Calculated properties

Formula  Symmetry  Case  Functional  Remark  Isotropic part of the zinc-67 hyperfine coupling [MHz]  ⁶⁷Zn dipolar hyperfine coupling T (A∥ = a$_{iso}$ + 2T) [MHz]
wurtzite ZnO  P63mc  In on Zn's site next to a vacancy of Zn, charge 0, spin 1/2, about C1 symmetry, nucleus: Zn with 4 O at 1.93 to 2.00 Å, 2.0 Å from the atom with the most spin  HSE06  the isotropic part lacks core polarization  -18.7  -1.71